Computed values

compound	system	theory	remark	result
amorphous InGaZnO4 (cooled at 270 K/ps)	O atom (bonded to 1 In and 2 Ga; 2.93 Å from the defect) at interstitial H (charge -1; as H on metal; nearest metals Zn at 1.6 Å, In at 2.1 Å, Ga at 2.3 Å, Ga at 2.9 Å and Ga at 3.0 Å)	LAK on r2SCAN geometries	such values missed their lab check; a learned potential made the glass; usually not the lowest form at this charge	electric quadrupole coupling constant C_Q of the O-17 nucleus 4.35 MHz
amorphous Ga2O3	O atom (bonded to 3 Ga at 1.85 to 2.00 Å) (the higher in coupling of 2 such), defect-free, quenched sample 3	r2SCAN meta-GGA	such values missed their lab check; a learned potential made the glass	electric quadrupole coupling constant C_Q of the O-17 nucleus 5.95 MHz; EFG asymmetry parameter η 0.46